crystal  space group  system  theory  remark  result
cubic diamond (C)  -  vacancy–N defect pair (V_C–N_C), net spin 0 μB at charge +1 and 1 μB at charge 0  DD-r²SCAN  may be a broken-symmetry spin state; such barriers missed their lab check, and real ones can be far lower  Marcus activation energy for hole capture by the defect in charge state 0 0.80 eV
hexagonal La₂O₃  P3̄m1  substitutional Ge impurity at the La site (Ge_La), net spin 0 μB at charge -1 and 1 μB at charge -2  HISS  one charge is never the lowest (negative U); one vibration describes it poorly; the host also self-traps holes; from an extrapolated curve; such barriers missed their lab check, and real ones can be far lower  Marcus activation energy for hole capture by the defect in charge state -2 1.30 eV
4H-SiC  P63mc  Cl on C's site next to vanadium (V, which isn't a vacancy) on Si's site, on the quasi-cubic site of C and the quasi-cubic site of Si, net spin 1 μB at charge +3 and 2 μB at charge +2  HISS  such barriers missed their lab check, and real ones can be far lower  Marcus activation energy for hole capture by the defect in charge state +2 0.00 eV
Si  -  Na–Au defect pair (Naᵢ–Au_Si), net spin 1 μB at charge +1 and 0 μB at charge 0  DFT-r2SCAN  the spin is unsure; other motions may carry the capture; from an extrapolated curve; such barriers missed their lab check, and real ones can be far lower  activation barrier for capture of an electron at charge +1, Marcus model 0.69 eV
monoclinic HfO₂  -  Li–Ti defect pair (Liᵢ–Ti_Hf), net spin 0 μB at charge +1 and 1 μB at charge 0  DD-r²SCAN  such barriers missed their lab check, and real ones can be far lower  activation barrier for capture of an electron at charge +1, Marcus model 0.73 eV
InGaZnO4  P2/m  Sn on In's site next to Zn on Ga's site, with its cations ordered, on the In site with 6 O neighbours at a mean 2.19 Å, net spin 1 μB at charge +1 and 0 μB at charge 0  DFT-HSE06  from an extrapolated curve; such barriers missed their lab check, and real ones can be far lower  activation barrier for capture of an electron at charge +1, Marcus model 0.81 eV; classical barrier to hole trapping by the defect in charge state 0, from configuration-coordinate curves 0.06 eV; Marcus activation energy for hole capture by the defect in charge state 0 0.08 eV
Ge  -  vacancy–P defect pair (V_Ge–P_Ge), net spin 1 μB at charge 0 and 0 μB at charge -1  DFT-HSE06  the spin is unsure; other motions may carry the capture; depends on the cell's size; such barriers missed their lab check, and real ones can be far lower  activation barrier for capture of an electron at charge 0, Marcus model 0.57 eV
HfO₄Zr  Pc  N interstitial (Nᵢ), net spin 0 μB at charge +3 and 1 μB at charge +2, in a metastable form at charge +2  HISS  the carrier changes its orbital on the way; one vibration describes it poorly; such barriers missed their lab check, and real ones can be far lower  activation barrier for capture of an electron at charge +3, Marcus model 0.11 eV
CdTe  -  substitutional Os impurity at the Cd site (Os_Cd), net spin 1 μB at charge +1 and 2 μB at charge 0  DFT-r2SCAN  the spin is unsure; such barriers missed their lab check, and real ones can be far lower  activation barrier for capture of an electron at charge +1, Marcus model 0.05 eV; Marcus activation energy for hole capture by the defect in charge state 0 0.34 eV
sapphire (Al₂O₃)  -  substitutional C impurity at the O site (C_O), net spin 0 μB at charge +6 and 1 μB at charge +5, in a metastable form at charge +5  DFT-r2SCAN  it has rearranged away from the named sites; one charge is never the lowest (negative U); the same atoms are lower as another defect; an unsure charge correction; such barriers missed their lab check, and real ones can be far lower  activation barrier for capture of an electron at charge +6, Marcus model 1.83 eV; classical barrier to hole trapping by the defect in charge state +5, from configuration-coordinate curves 0.00 eV; Marcus activation energy for hole capture by the defect in charge state +5 0.00 eV
GaN  -  Mn–Ca defect pair (Mn_Ga–Ca_Ga), net spin 2 μB at charge +1 and 3 μB at charge 0  DFT-r2SCAN  such barriers missed their lab check, and real ones can be far lower  activation barrier for capture of an electron at charge +1, Marcus model 0.38 eV; Marcus activation energy for hole capture by the defect in charge state 0 0.01 eV
zinc-blende GaAs  F-43m  N on As's site next to a vacancy of As, net spin 0 μB at charge +1 and 1 μB at charge 0  HISS  one charge is never the lowest (negative U); such barriers missed their lab check, and real ones can be far lower  activation barrier for capture of an electron at charge +1, Marcus model 0.01 eV; classical barrier to hole trapping by the defect in charge state 0, from configuration-coordinate curves 0.20 eV; Marcus activation energy for hole capture by the defect in charge state 0 0.09 eV
β-Ga₂O₃  -  H–vacancy defect pair (Hᵢ–V_Ga), on the Ga site with 4 O neighbours at a mean 1.84 Å, net spin 1 μB at charge -1 and 0 μB at charge -2, in a metastable form at charge -2  DFT-r2SCAN  the host also self-traps holes; such barriers missed their lab check, and real ones can be far lower  Marcus activation energy for hole capture by the defect in charge state -2 0.03 eV
AlN  -  vacancy–Sc defect pair (V_Al–Sc_Al), net spin 3 μB at charge 0 and 2 μB at charge -1  DD-r²SCAN  the spin is unsure; other motions may carry the capture; the carrier moves to other atoms on the way, and a lower barrier may exist; such barriers missed their lab check, and real ones can be far lower  Marcus activation energy for hole capture by the defect in charge state -1 0.77 eV
α-quartz O₂Si  P3₂21  H–S defect pair (Hᵢ–S_O), net spin 1 μB at charge 0 and 0 μB at charge -1, in a metastable form at charge -1  DFT-HSE06  one charge is never the lowest (negative U); the carrier moves to other atoms on the way, and a lower barrier may exist; one vibration describes it poorly; such barriers missed their lab check, and real ones can be far lower  Marcus activation energy for hole capture by the defect in charge state -1 0.48 eV